compound	symmetry	case	functional	remark	result
Cu₂HgSnTe₄	I-42m	mobile holes (h⁺)	r²SCAN + spin-orbit coupling	The undoped crystal's own electrons and holes change the coefficient by 10 μV/K or more up to 10²⁰ per cm³ at 300 K, up to 10²⁰ at 600 K and up to 10²⁰ at 900 K, and the second set's often at heavier doping and lower temperature too. Those values, of which some even have their sign reversed, hang on the overlap, and on giving electrons and holes the same relaxation time. r2SCAN can close a real gap. HSE06 gives these bands a gap of 0.19 eV	peak τ-scaled power factor σS²/τ at 900 K under the constraint abs(S) ≥ 100 μV K⁻¹ 32 ×10¹⁰ W/(m K² s)
SrY₂O₄	Fd-3m	conduction-band electrons	r²SCAN + spin-orbit coupling	-	peak τ-scaled power factor σS²/τ at 300 K under the constraint abs(S) ≥ 100 μV K⁻¹ 2.8 ×10¹⁰ W/(m K² s); peak τ-scaled power factor σS²/τ at 600 K under the constraint abs(S) ≥ 100 μV K⁻¹ 8.4 ×10¹⁰ W/(m K² s); peak τ-scaled power factor σS²/τ at 900 K under the constraint abs(S) ≥ 100 μV K⁻¹ 33 ×10¹⁰ W/(m K² s)
Sr8PtSi2O14	C2	electrons	r²SCAN + spin-orbit coupling	-	highest power factor normalised by the relaxation time at 300 K 9.9 ×10¹⁰ W/(m K² s); highest power factor normalised by the relaxation time at 600 K 10 ×10¹⁰ W/(m K² s); highest power factor normalised by the relaxation time at 900 K 9.0 ×10¹⁰ W/(m K² s)
Sr₄AsNTe	Cmcm	mobile holes (h⁺)	r²SCAN + spin-orbit coupling	The undoped crystal's own electrons and holes change the coefficient by 10 μV/K or more up to 10¹⁸ per cm³ at 600 K and up to 10¹⁹ at 900 K, and the second set's often at heavier doping and lower temperature too. Those values hang on the gap, and on giving electrons and holes the same relaxation time. r2SCAN usually makes a gap too narrow. HSE06 gives these bands a gap of 1.13 eV	highest power factor normalised by the relaxation time at 300 K 8.7 ×10¹⁰ W/(m K² s); highest power factor normalised by the relaxation time at 600 K 24 ×10¹⁰ W/(m K² s); highest power factor normalised by the relaxation time at 900 K 40 ×10¹⁰ W/(m K² s)
RbInW₂O₈	P-3m1	conduction-band electrons	HSE06 + spin-orbit coupling	The electrons are so heavy that they may hop rather than move in bands, which the calculation assumes	highest power factor normalised by the relaxation time at 300 K 11 ×10¹⁰ W/(m K² s); highest power factor normalised by the relaxation time at 600 K 8.1 ×10¹⁰ W/(m K² s); highest power factor normalised by the relaxation time at 900 K 6.8 ×10¹⁰ W/(m K² s)
HfS₂	P2₁/m	conduction-band electrons	HSE06 + spin-orbit coupling	-	highest power factor normalised by the relaxation time at 300 K 9.5 ×10¹⁰ W/(m K² s); highest power factor normalised by the relaxation time at 600 K 27 ×10¹⁰ W/(m K² s); highest power factor normalised by the relaxation time at 900 K 46 ×10¹⁰ W/(m K² s)
Ca6Te5Se	C2/m	holes	HSE06 + spin-orbit coupling	-	highest power factor normalised by the relaxation time at 300 K 5.0 ×10¹⁰ W/(m K² s); highest power factor normalised by the relaxation time at 600 K 14 ×10¹⁰ W/(m K² s); highest power factor normalised by the relaxation time at 900 K 23 ×10¹⁰ W/(m K² s)
Ca₃PbH₂	Cmcm	mobile holes (h⁺)	HSE06 + spin-orbit coupling	-	peak τ-scaled power factor σS²/τ at 300 K under the constraint abs(S) ≥ 100 μV K⁻¹ 3.5 ×10¹⁰ W/(m K² s); peak τ-scaled power factor σS²/τ at 600 K under the constraint abs(S) ≥ 100 μV K⁻¹ 8.7 ×10¹⁰ W/(m K² s)
baylissite (K₂Mg(CO₃)₂·4H₂O)	-	conduction-band electrons	HSE06 + spin-orbit coupling	-	highest power factor normalised by the relaxation time at 300 K 3.2 ×10¹⁰ W/(m K² s); highest power factor normalised by the relaxation time at 600 K 9.0 ×10¹⁰ W/(m K² s); highest power factor normalised by the relaxation time at 900 K 15 ×10¹⁰ W/(m K² s)
GeAsP	P21	electrons	r²SCAN + spin-orbit coupling	The undoped crystal's own electrons and holes change the coefficient by 10 μV/K or more up to 10¹⁸ per cm³ at 900 K, and the second set's often at heavier doping and lower temperature too. Those values hang on the gap, and on giving electrons and holes the same relaxation time. r2SCAN usually makes a gap too narrow. HSE06 gives these bands a gap of 1.42 eV	peak τ-scaled power factor σS²/τ at 600 K under the constraint abs(S) ≥ 100 μV K⁻¹ 26 ×10¹⁰ W/(m K² s); peak τ-scaled power factor σS²/τ at 900 K under the constraint abs(S) ≥ 100 μV K⁻¹ 59 ×10¹⁰ W/(m K² s)
Sr₂ZnPN	P2₁/m	conduction-band electrons	HSE06 + spin-orbit coupling	-	highest power factor normalised by the relaxation time at 300 K 14 ×10¹⁰ W/(m K² s); highest power factor normalised by the relaxation time at 600 K 31 ×10¹⁰ W/(m K² s); highest power factor normalised by the relaxation time at 900 K 45 ×10¹⁰ W/(m K² s)
PbTaF7	P21/m	holes	HSE06 + spin-orbit coupling	-	highest power factor normalised by the relaxation time at 300 K 11 ×10¹⁰ W/(m K² s); highest power factor normalised by the relaxation time at 600 K 22 ×10¹⁰ W/(m K² s); highest power factor normalised by the relaxation time at 900 K 28 ×10¹⁰ W/(m K² s)